crystal	space group	functional	remark	energy of mixing ΔE_mix (reference states: ZrSnS₄ and ZrPtS₄, both in space group Imma) [meV atom⁻¹]
Zr₂SnPtS₈	C2/m, #12	PET-MAD-S 1.6 (machine-learned potential)	doubtful: the cell and its end members may not have kept one structure	-3.103